Simulation summary

When tetragonal Ca3In2O6 (I4/mmm) is calculated with DFT-HSE06, the calculated band gap is 2.34 eV.

We ran OFR2 on Mg3TeSe2 (Immm) (+2% biaxial strain in the (010) plane) and found that its hole mass (harmonic mean over directions) is 0.554 m_e, its energy relative to the unstrained cell is 6.439 meV/atom and its mean in-plane stress, positive in tension is 2.346 GPa.

We ran PET-OMat-S (machine-learned potential) on tetragonal ZnY2Cu2 (P4/mbm) (remark: without LO-TO splitting) and found that its top optical phonon is 212 cm⁻¹.

We ran DFT-r2SCAN on PbHgSe2 (C2/m) and found that its energy of formation is -0.37 eV per atom.

We ran DFT-r2SCAN on tetragonal TiW2Al5 (P4/mmm) (under uniaxial strain of -0.5% in the [110] direction) and found that its volume is 15.1 Å³ per atom.

We ran r2SCAN+D3(BJ) on monoclinic Ge2H4O2SSe (Pc) and found that its calculated smallest direct gap is 3.016 eV.

When trigonal Hf2NbSe2Te4 (P3m1) (ε_biax = +4.5% in the (0001) plane) is calculated with r2SCAN+D3(BJ), the strain normal to the (0001) plane is -2.384 %.

We ran DFT-PBEsol on orthorhombic Na3BrI2 (Imm2) (remark: doubtful) and found that its hole mass (harmonic mean over directions) is 1.942 m_e.

When hexagonal Hf3RhMn2Al3 (P-62m) is calculated with DFT-PBEsol, the lowest optical phonon at the zone centre (negative if imaginary) is 101.0 cm⁻¹.

When tetragonal Sc3CoCu2 (P4/mmm) is calculated with DFT-r2SCAN, the density of states within about 0.2 eV of the Fermi level is 0.604 states/eV per atom, the spin polarisation near the Fermi level is 13.54 % and the largest spin moment on one atom is 1.181 μB.

We ran DFT-r2SCAN on IrRuRh4Ni2Al8 (Imm2) and found that its volume is 12.9 Å³ per atom.

We ran optPBE-vdW on orthorhombic WV2CrN4 (Cmmm) and found that its energy of formation is -0.66 eV per atom.

When Mg7Ga (P-6m2) is calculated with DFT-HSE06, the density of states within about 0.2 eV of the Fermi level is 0.296 states/eV per atom.

We ran DFT-r2SCAN on MoPt3NiSi7 (Pmm2) and found that its density is 8.338 g/cm³, its mean distance to the nearest neighbour is 2.407 Å, its lattice constant a is 3.926 Å, its lattice constant b is 8.266 Å, its lattice constant c is 5.747 Å and its mean distance from the Pt site to its 8 nearest neighbours is 2.511 Å.

When hexagonal CaMgGe (P-62m) is calculated with DFT-r2SCAN (remark: doubtful: the gap is so narrow that the bands may be crossed or inverted), the calculated smallest direct gap is 0.070 eV.

We ran DFT-r2SCAN on cubic HfFe5 (F-43m) and found that its net moment is 1.95 μB per atom.

We ran DFT-r2SCAN on cubic Sc3S4 (I-43d) (remark: doubtful: it includes the strain energy of another functional's geometry) and found that its energy of formation is -2.00 eV per atom.

We ran r2SCANh+SOC on HgS (P3m1) and found that its calculated band gap is 0.33 eV. Experimentally, HgS (red HgS, P3121) has a band gap of 2.1 eV.

We ran DFT (LDA) on trigonal Ga2Al4N3As3 (P3m1) (under uniaxial strain of +1.6% in the [1-100] direction, other dimensions fixed) and found that its calculated band gap is 0.00 eV.

When Y3Ni2Cu3 (P-62m) is calculated with DFT-PBEsol, the energy of formation is -0.28 eV per atom.

We ran DFT-PBEsol on rhombohedral GaAl3BAs5 (R3m) and found that its energy of formation is -0.19 eV per atom.

When monoclinic Cd2Hg3S2Se3 (Cm) (ε_biax = -3.6% in the (100) plane) is calculated with B1WC, the calculated band gap is 0.46 eV.

When cubic LiZrIrSi (F-43m) is calculated with DFT (LDA), the energy of formation is -0.89 eV per atom.

We ran r2SCAN+D3(BJ) on tetragonal SO3 (P-421c) (P = 1 GPa) and found that its lattice constant a is 9.080 Å, its lattice constant c is 4.796 Å, its density is 2.689 g/cm³, its mean distance to the nearest neighbour is 1.454 Å, its shortest distance from O to its first shell of neighbours is 1.397 Å and its longest distance from O to its first shell of neighbours is 1.639 Å. Measurements on SO3 (phase not stated) at ambient pressure find a density of 2.29 g/cm³ (298 K).

When triclinic C10H8Br2F2Sb2Pd (P-1) is calculated with DFT-HSE06 (remark: doubtful: it includes the strain energy of another functional's geometry), the energy of formation is 0.01 eV per atom.

When tetragonal Au2ZnGa3 (P42/mcm) is calculated with DFT-PBEsol, the density of states within about 0.4 eV of the Fermi level is 0.350 states/eV per atom and the highest zone-centre vibration of the computed cell is 186.3 cm⁻¹.

We ran PET-OMat-S (machine-learned potential) on trigonal Al3B3N3SbP2 (P31m) (ε_biax = -0.75% in the (0001) plane) and found that its volume is 12.4 Å³ per atom.

We ran DFT-r2SCAN on trigonal PtCu5In4 (P3m1) (using the PtCu5Al4 cell parameters) and found that its calculated band gap is 0.00 eV.

We ran DFT-HSE06 on cubic NaBa2O6At (Fm-3m) (under uniaxial strain of -3.6% in the [001] direction, other dimensions fixed) and found that its mean distance to the nearest neighbour is 2.172 Å, its shortest distance from O to its first shell of neighbours is 1.938 Å and its longest distance from O to its first shell of neighbours is 1.961 Å.

We ran HSEsol on orthorhombic Mn3Al2Si (Cmmm) and found that its net moment is 1.50 μB per atom.

We ran AM05 on cubic LiPtSn (F-43m) and found that its density of states within about 0.2 eV of the Fermi level is 0.463 states/eV per atom and its mean Fermi velocity is 8.410 10⁵ m/s.

We ran MACE-MPA-0 (machine-learned potential) on CoTi3Cu4 (P4mm) and found that its bulk modulus is 128 GPa.